DFT results

| formula | symmetry | case | functional | remark | result |
|---|---|---|---|---|---|
| Sc3Co2Si4 | C2/m | (010) surface, 3.9 Å film | DFT (LDA) | - | density of electronic states g(E) within roughly 0.2 eV on either side of the Fermi level 0.848 states/eV per atom |
| Pb5SSe2Te2 | I4mm | - | DFT (LDA) | doubtful: it includes the strain energy of another functional's geometry | formation enthalpy -0.43 eV atom⁻¹ |
| wolframite-type MoMgO₄ | - | (010)-oriented surface, film thickness 11.4 Å | HISS | - | conduction band minimum below the vacuum level 3.61 eV |
| Co₃FeY₂ | P6₃/mmc | (101̄0)-oriented surface, film thickness 13.2 Å | DFT-r2SCAN | - | density of electronic states g(E) within roughly 0.2 eV on either side of the Fermi level 0.790 states/eV per atom; spin polarization near EF -39.25 %; maximum spin magnetic moment on a single atom 2.685 μB |
| Sb2SSeTe | Cm | sheet, 2 layers | r2SCAN+D3(BJ) | doubtful | VBM depth below vacuum 5.56 eV |
| MgNi3F8 | R-3m | - | DFT-HSE06 | - | magnetic moment per atom 0.50 μ_B/atom |
| InS | - | germanium incorporated on the indium sublattice in a sheet, 1-in-18 replacement | HSE12s | - | conduction band minimum below the vacuum level 4.57 eV |
| CdLi₂Ge | Fm3̄m | (110)-oriented surface, film thickness 6.7 Å | r2SCAN+rVV10 | doubtful: it includes the strain energy of another functional's geometry | specific surface energy 0.81 J m-2 |